## Al4P3Sb [Amm2], -1% uniaxial strain along [100]
GFN1-xTB (tight binding) results
volume per atom: 22.0 Å³ per atom

## SnPt2S2TeSe3 [Cm]
r²SCAN+D3(BJ) results
enthalpy of formation: -0.50 eV per atom

## As$_{2}$CdGeIn$_{2}$Sb$_{2}$ [Fmm2, orthorhombic]
rev-vdW-DF2 results
remark: doubtful: it includes the strain energy of another functional's geometry
mixing energy relative to CdIn$_{2}$GeAs$_{4}$ and CdIn$_{2}$GeSb$_{4}$ in the I$\bar{4}$2m structure: 19.93 meV atom⁻¹

## W5MoN6 [P-62m]
SCAN results
remark: doubtful: it includes the strain energy of another functional's geometry
enthalpy of formation: -0.11 eV per atom